First-principles data

Within RPBE-D3//r²SCAN+rVV10, SiMe3Cl adsorbed on Ge(100)-(2×1), with one SH and one H on each dimer, and every SH on the same side of the row (coverage 0.78 per nm², intact) (remark: not checked against measurements) is found to have an E_ads (negative for stable adsorption) of -0.39 eV. Within rev-vdW-DF2//r²SCAN+rVV10, AlEt3 adsorbed on fluorinated anatase TiO2(101), with 5.2 terminal F and 5.2 bridging F per nm² (coverage 0.86 per nm², intact) (remark: not checked against measurements; the gap nearly closes, so it's sensitive to the cell and method; counts from the monomer, though the vapour can be largely dimers; at best metastable, as a reacted form is lower in r2SCAN+rVV10) is found to have an E_ads (negative for stable adsorption) of -1.33 eV. HNMe2 adsorbed on zinc-blende ZnS(110), with one H2S for each top Zn, a third of them split into SH and H (coverage 0.82 per nm², intact) was studied in rev-vdW-DF2//r²SCAN+rVV10 (remark: not checked against measurements; the surface is metastable, as it has a lower form; at best metastable, as a reacted form is lower in r2SCAN+rVV10), where its E_ads (negative for stable adsorption) equals -0.43 eV. Within HSE06-D3//r²SCAN+rVV10, PH3 on OCH3-functionalized α-cristobalite SiO2(101) (4.9 OCH3 per nm²) (undissociated, 0.61 molecules/nm²) (remark: not checked against measurements) is found to have an E_ads (negative for stable adsorption) of -0.22 eV. Al(CH3)2Cl adsorbed on Al-terminated γ-TiAl(110) precovered with 17.5 Al per nm² (cell cross-section 1.37 nm^2) was studied in RPBE//rev-vdW-DF2 (remark: the same calculation in rev-vdW-DF2 missed its lab check on clean surfaces; an adsorbed state may be short-lived), where its adsorption energy (negative values indicate binding) equals -0.42 eV and its change in E_ads with respect to the pristine surface (positive = less strongly bound) equals 0.09 eV. Within r²SCAN+rVV10, acetic acid adsorbed on Si(100)-(2×1), with one Br on each dimer atom (undissociated, 0.85 molecules/nm²) (remark: not checked against measurements) is found to have an E_ads (negative for stable adsorption) of -0.32 eV. Within rev-vdW-DF2, Ni(CO)4 on Si-terminated NiSi2(111) with 5.2 I atoms per nm² preadsorbed (cell cross-section 1.15 nm^2) (remark: this method missed its lab check on clean surfaces) is found to have an adsorption energy (negative values indicate binding) of -0.34 eV and a change in E_ads with respect to the pristine surface (positive = less strongly bound) of 0.03 eV. Cl* on Si-terminated NbSi2(10-12) with CH3* preadsorbed at a coverage of 7.8 nm⁻² (cell cross-section 1.53 nm^2) was studied in r²SCAN+rVV10//rev-vdW-DF2 (remark: the same calculation in rev-vdW-DF2 missed its lab check on clean surfaces; the surface itself rearranges; may include a further rebuilding of the surface), where its adsorption energy (negative values indicate binding) equals -3.49 eV and its change in E_ads with respect to the pristine surface (positive = less strongly bound) equals 0.32 eV. SiF4 on rutile SnO2(110) with a fluorinated surface of 4.7 terminal and 4.7 bridging F per nm² (undissociated, 0.78 molecules/nm²) was studied in r²SCAN+rVV10 (remark: not checked against measurements; depends on the slab's thickness), where its E_ads (negative for stable adsorption) equals -0.40 eV. Within r²SCAN+rVV10, Hf(NMe2)4 adsorbed on β-Si3N4(0001) with 6.0 Cl and 6.0 NH per nm² (undissociated, 0.67 molecules/nm²) (remark: not checked against measurements) is found to have an E_ads (negative for stable adsorption) of -0.58 eV. atomic N adsorbed on fluorinated MgO(111), with 13.1 bridging F per nm² (surface coverage 1.09 /nm²) was studied in rev-vdW-DF2//r²SCAN+rVV10 (remark: not checked against measurements), where its E_ads (negative for stable adsorption) equals -0.06 eV and its adsorption energy referenced to half a gas-phase N2 molecule equals 5.10 eV. CH3CH(CH3)OH on the (110) surface of molybdenum precovered with 10.7 oxygen atoms per nm² (cell cross-section 1.12 nm^2) was studied in rev-vdW-DF2 (remark: this method missed its lab check on clean surfaces; the layer has a lower arrangement that the search missed), where its adsorption energy (negative values indicate binding) equals -1.33 eV.